DFT results

* the reaction CH3CH2OH* → CH3CHOH* + H* on Ru(0001) precovered with 1.3 PhEt per nm², 1.59 nm² cell, PhEt: ethylbenzene: r2SCAN+rVV10//rev-vdW-DF2 (remark: the same calculation in rev-vdW-DF2 missed its lab check on clean surfaces' barriers; any barrier to entering the layer is left out) energy of the transition state relative to the gas-phase reactant -0.08 eV
* CH3OH* dissociation to CH2OH* + H* on CH2CHCH2/Rh(111) with 3.0 CH2CHCH2 species/nm², 1.01 nm² cell: optB88-vdW//rev-vdW-DF2 (remark: the same calculation in rev-vdW-DF2 missed its lab check on clean surfaces' barriers; any barrier to entering the layer is left out) energy of the transition state relative to the gas-phase reactant 0.27 eV
* CH3C(CH2)CH3(ads) → CH3C(CH2)CH2(ads) + H(ads) on TiN(100) with mixed N/Ti termination: RPBE//rev-vdW-DF2 energy of the transition state relative to the gas-phase reactant 1.64 eV
* amidinate ligand loss Al(Me-amd)I2* → AlI2* + Me-amd* on mixed Al/Ni-terminated NiAl(110), Me-amd: N,N'-dimethylacetamidinate: RPBE//rev-vdW-DF2 energy of the transition state relative to the gas-phase reactant 0.66 eV
* surface reaction SiHF3_ads → SiHF2_ads + F_ads on single-crystal Mo(110): RPBE//rev-vdW-DF2 (remark: the path may rise further; it probably has a faster way to split; only an estimate, as no saddle converged; the top lies below the separated reactants or products) energy of the transition state relative to the gas-phase reactant 0.14 eV
* reaction AlH3(N(CH3)3)* → AlH3* + N(CH3)3* on Al-terminated RuAl(100) precovered with 14.9 Al per nm², 1.07 nm² cell: rev-vdW-DF2 (remark: this method missed its lab check on clean surfaces' barriers; the barrier may be far too high, as the path may not begin at the reactant's lowest pose; the layer is metastable; only an estimate, as no saddle converged) energy of the transition state relative to the gas-phase reactant -0.44 eV, energy of the transition state less that on the clean surface, both relative to the gas 0.91 eV
* surface reaction SiBr3I(ads) → SiBr2I(ads) + Br(ads) on C49-TiSi2(021) with Si termination (lattice parameters a < c < b): RPBE//rev-vdW-DF2 energy of the transition state relative to the gas-phase reactant 0.63 eV
* C2H2* dissociation to CHC* + H* over O-precovered (13.7 nm⁻²), Al-terminated θ-CuAl2(001), 1.46 nm² cell: optB88-vdW//rev-vdW-DF2 (remark: the same calculation in rev-vdW-DF2 missed its lab check on clean surfaces' barriers; the layer has a lower arrangement that the search missed; the surface itself rearranges; counts from the reactant's rearranged layer; may include a further rebuilding of the surface) energy of the transition state relative to the gas-phase reactant 0.64 eV, energy of the transition state less that on the clean surface, both relative to the gas 1.34 eV
* the reaction SiI3OH* → SiI2OH* + I* on Si-terminated hexagonal MoSi2(10-11): RPBE//rev-vdW-DF2 energy of the transition state relative to the gas-phase reactant 1.09 eV
* reaction Al(CH3CH(CH2)CH3)2(Cp)* → Al(CH3CH(CH2)CH3)2* + (Cp)* on Al-terminated Al3Ti(110): RPBE//rev-vdW-DF2 energy of the transition state relative to the gas-phase reactant 1.01 eV
* *CH3CH2OH → *CH3CH2O + *H on Ir(111) predosed with fluorine to 11.6 atoms nm⁻², 1.03 nm² cell: rev-vdW-DF2 (remark: this method missed its lab check on clean surfaces' barriers; any barrier to entering the layer is left out) energy of the transition state relative to the gas-phase reactant -0.60 eV
* reaction Ni(acac)2* → Ni(acac)* + acac* on Ni/Si-terminated NiSi(111) precovered with 1.3 acac per nm², 1.54 nm² cell, acac: acetylacetonate: RPBE//rev-vdW-DF2 (remark: the saddle has no imaginary mode on a rigid slab; DFT didn't follow the whole path) energy of the transition state relative to the gas-phase reactant 0.95 eV
* the reaction SiI3N(C(CH3)(NCH(CH3)2))(CH(CH3)2)* → SiI2N(C(CH3)(NCH(CH3)2))(CH(CH3)2)* + I* on Ni-terminated δ-Ni2Si(100) (axes b < a < c): rev-vdW-DF2 (remark: this method missed its lab check; further bonds break past the saddle) energy of the transition state relative to the gas-phase reactant -1.86 eV
* the reaction CoCp2* → Co(Cp)* + (Cp)* on Al/Co-terminated CoAl(110): r2SCAN+rVV10//rev-vdW-DF2 (remark: the same calculation in rev-vdW-DF2 missed its lab check; the saddle has no imaginary mode on a rigid slab; the energy of spin polarization is rev-vdW-DF2's; DFT didn't follow the whole path; the slab's lower magnetic state isn't used) energy of the transition state relative to the gas-phase reactant -0.51 eV
* splitting of surface-bound Si2H6 into 2 surface-bound SiH3 fragments on silicon-terminated CoSi2(111): rev-vdW-DF2 (remark: this method missed its lab check) energy of the transition state relative to the gas-phase reactant 0.40 eV
* the reaction SiHBr3* → SiBr3* + H* on Si-terminated tetragonal WSi2(112): RPBE//rev-vdW-DF2 energy of the transition state relative to the gas-phase reactant 0.77 eV